Computed values

formula	symmetry	case	method	result
Sr3NiCu2	No. 63	(0 1 0) slab	RPBE	hydrogen adsorption energy calculated with the RPBE functional -0.36 eV; *N2 adsorption energy ΔE from RPBE -0.27 eV; RPBE adsorption energy difference ΔE_H − ΔE_N2 -0.10 eV
NiPt2Cu	R-3m	(0001) surface	RPBE	hydrogen adsorption energy calculated with the RPBE functional -0.23 eV